Computed values

Q: What does r2SCAN give for PdF2-type NiF2 [Pa-3]?
A: The modulus of rigidity is 62 GPa and the modulus of elasticity is 163 GPa.
Measurements on NiF2 (rutile, P42/mnm) find a shear modulus of 45.9 GPa (300 K, Hill average from single-crystal elastic constants, ultrasonic pulse).

Q: What does HSE06 give for Zn2Sb3As [P41]?
A: The calculated minimum direct band gap is 1.26 eV.

Q: What does DD-r2SCANH with spin-orbit coupling give for As4S3 [#160]?
A: The excess of the smallest direct bandgap over the fundamental bandgap at the DD-r2SCANH level is 0.45 eV.

Q: What does r2SCAN give for BeTi3B5 (0001) [#189]?
A: The surface formation energy is 4.08 J/m^2.

Task: estimate the r2SCAN result for GaBi2O5 [#36] (wavelength: 555, thickness: 200) (remark: only rough, in a semimetal).
Answer: intermediate principal plasma energy normalized to the largest 0.64

Q: What does r2SCAN+rVV10 give for In3CdAsSe4 [#1]?
A: The calculated band gap is 1.15 eV.

Q: What does r2SCAN give for IrNi6Li2H9 [#162]?
A: The modulus of rigidity is 62 GPa and the modulus of elasticity is 164 GPa.

Q: What does r2SCAN+U+rVV10 give for TiMg2Cl6 [#162]?
A: The volume is 22.5 A^3/atom.